First-principles data

compound	method	r(Al–N) within the adsorbate [Å]	r(C–N) within the adsorbate [Å]
Al(CH2CHCH2)(N(CH3)2)/NiAl(100) (Al-terminated)	rev-vdW-DF2	1.98	1.48